formula, space group, theory, formation energy [eV/atom]
hexagonal Sr₅Al₅Bi, P6̄m2, DFT-r2SCAN, -0.47
orthorhombic Sc₃WC₃, Cmcm, DFT-r2SCAN, -0.54
rhombohedral FrIrCl₆, R3̄m, r²SCAN+rVV10, -1.05
tetragonal NbVO₄, I4₁/a, r²SCAN+U, -2.75
C8H8Cl2Pt, P21/c, r²SCAN+rVV10, -0.06
orthorhombic Cs₂PbFeBr₆, Immm, r²SCAN+U+rVV10, -1.41
Na2LaBiO4, P2/m, DFT-r2SCAN, -2.12
Rb2KAs2Cl9, P321, r²SCAN+rVV10, -1.54
CaLa2Au3, Cmmm, DFT-r2SCAN, -0.84
orthorhombic ScZr₂In, Cmcm, DFT-r2SCAN, -0.27
monoclinic Fe₆O₇F₅, Pm, r²SCAN+U, -1.95
orthorhombic CaMg₂ZnF₈, Cmmm, DFT-r2SCAN, -3.58
monoclinic Cs₆AuI₂Br₃, C2/m, r²SCAN+rVV10, -1.62
KRuO4, I41/a, DFT-r2SCAN, -1.23
FeNiAs4, P2/m, DFT-r2SCAN, -0.22
monoclinic Ir₃Ge₄, C2/m, DFT-r2SCAN, -0.29